First-principles data

Within r2SCAN ΔSCF, an O atom (of a hydroxyl; neighbours Ga at 1.87 Å (which has 4 O), Ga at 2.29 Å (5 O); H at 0.969 Å; 0.97 Å from the defect) at interstitial H (charge -1; as a hydroxyl; nearest metals Ga at 2.4 Å, Ga at 2.6 Å, Ga at 2.7 Å, Ga at 2.7 Å and Ga at 2.8 Å) in In-Ga-O in the amorphous phase (In:Ga at. ratio 1:5) (remark: a learned potential made the glass; metals trap two of the electrons, and in HSE06 such forms are almost never as stable as charge +1; without the cell's charged background, about 0.2 eV higher per unit of positive charge) is found to have a core-level O 1s binding-energy shift (relative to its element's mean in the defect-free film) of 1.13 eV.

an O vacancy near the interface of amorphous Al2O3 on SnO(001) (6.1 Å into the amorphous Al2O3 from interface 2, at a site bonded to 3 Al) was studied in HISS (remark: one site in one model; not converged with the cell's size; a lower structure may be missing; the same calculation in HSE06 missed its lab check), where its effective correlation energy U (charge +1) equals -1.22 eV.

Within DFT-r2SCAN, Ir on Ta's site in TaN [P-6m2] (remark: not checked against measurements; may not be converged with the cell's size) is found to have a solution energy (against bulk Ir and bulk Ta) of 5.08 eV.

Within PW6B95-D3(BJ)//ωB97X-D3(BJ), the gas-phase silylation MoO2I2 + SiHCl3 → MoO2(SiCl3)I + HI (remark: not checked against measurements) is found to have an activation enthalpy at 298 K (from separated reactants, singlet path) of 158.6 kJ/mol.

Within DFT-HSE06, Sn on Al's site in InAlP2 [P-4m2] (remark: a lower state may be missing; a charge may not be stable; this method missed its lab check on levels) is found to have a zero phonon line (hole capture at charge 0) of 2.08 eV, a relaxation energy (hole capture at charge 0) of 0.35 eV, a mean phonon energy (hole capture at charge 0) of 36 meV, a lower bound on the Huang Rhys factor (hole capture at charge 0) of 9.7, a classical barrier to nonradiative capture (hole capture at charge 0) of 2.18 eV and an emission peak if radiative (hole capture at charge 0) of 1.73 eV.

The reaction Si-Si + HBr → Si-Br + H-Si of one molecule with one Si-Si bond in amorphous SiOₓ with x = 1.75 (modelled as Si40O70) (at one 2.32 Å bond picked for a low transition state, with the attacked Si bonded to 3 O and 1 Si, and the leaving Si to 3 O and 1 Si at angles of 104°, 114° and 115° to the bond) was studied in rev-vdW-DF2 on r2SCAN+rVV10 geometries (remark: the same calculation in r2SCAN+rVV10 missed its lab check on reaction energies; the glass is a bond-switching model; other bonds change too), where its reaction energy (from the free gas and the empty glass, negative if favourable) equals 0.22 eV.

Within PBEsol on HSE06 geometries, F on O's site next to Si on Hf's site in monoclinic HfO2 [P21/c] (charge 0, spin 1/2, on the O site with 3 Hf at a mean 2.08 Å, about C1 symmetry, nucleus: O with 1 Si at 1.68 Å and 2 Hf at 2.10 to 2.18 Å, 1.68 Å from the atom with the most spin) is found to have an isotropic ¹⁷O hyperfine coupling a of -45.2 MHz, an axial ¹⁷O hyperfine coupling b (A∥ = a + 2b) of -7.54 MHz, a quadrupole coupling eQVzz/h of ¹⁷O of -2.87 MHz and a net spin on the atom (in its Voronoi cell) of 0.050 electrons.

As_Al near the Al2O3/cation-terminated In0.5Ga0.5As(001) interface (1.5 Å into the amorphous Al2O3 from interface 1, the upper cation-terminated (001) face of In0.5Ga0.5As against Al2O3, at a site bonded to 4 O) was studied in DFT-HSE06 (remark: one site in one model; one charge is only metastable; not converged with the cell's size; this method missed its lab check), where its vertical level above valence band of In0.5Ga0.5As (charge -1 to 0) equals 0.98 eV, its relaxation energy after the vertical transition (charge -1 to 0) equals 0.56 eV and its mass-weighted displacement ΔQ between the charge states (0/-1) equals 4.9 amu^½ Å.

An O atom (neighbours Zn at 1.97 Å (which has 5 O), Ga at 1.98 Å (5 O), In at 2.24 Å (5 O), In at 2.41 Å (5 O)) in amorphous 2:3:1 indium-gallium-zinc oxide (defect-free, melt-quenched sample 4, broadened by 1 eV, energy scale aligned to the experimental peak of ZnO) was studied in LAK with a full core hole on r2SCAN geometries (remark: not checked against measurements; a learned potential made the glass), where its peak cross-section of the O K-edge absorption (1st of 3 peaks) equals 1.04 Mb, its peak cross-section of the O K-edge absorption (2nd of 3 peaks) equals 0.77 Mb and its peak cross-section of the O K-edge absorption (3rd of 3 peaks) equals 0.42 Mb.

the reaction ZrCp2Cl2* + AlH2* → ZrCp2Cl* + AlH2Cl* on Al-terminated D023-ZrAl3(110) was studied in harmonic transition-state theory on RPBE//rev-vdW-DF2 (remark: the path may rise further; only an estimate, as no saddle converged), where its log10 of the forward rate constant in s⁻¹ (200 °C, per site at unit coverages) equals 9.4, its log10 of the forward rate constant in s⁻¹ (300 °C, per site at unit coverages) equals 9.9, its log10 of the forward rate constant in s⁻¹ (400 °C, per site at unit coverages) equals 10.3 and its log10 of the backward rate constant in s⁻¹ (300 °C, per site at unit coverages) equals 6.1.

Re_Zn in zincite (zinc oxide) (charge +3, spin 1, about C3v symmetry, nucleus: O with 1 Re at 2.00 Å and 3 Zn at 2.09 Å, 2.0 Å from the atom with the most spin) was studied in r2SCAN on HSE06 geometries (remark: in a test radical the isotropic part was over 25% off the all-electron value), where its isotropic ¹⁷O hyperfine coupling a equals -10.1 MHz and its axial ¹⁷O hyperfine coupling b (A∥ = a + 2b) equals 4.86 MHz.

Zr_Zn in ZnInGaO4 (indium gallium zinc oxide) [R3m, No. 160] (ordered model, q = +2, n_def = 1×10²⁰ cm⁻³, without phonon-carrier scattering) was studied in PBEsol (partly with r2SCAN force constants) + T-matrix and Boltzmann transport (remark: the same calculation in r2SCAN missed its lab check on dopants that give free carriers; the defect's scattering is probably a little low; the real, disordered material conducts heat much less well), where its lattice thermal conductivity at 300 K (along c) equals 15.3 W/(m K).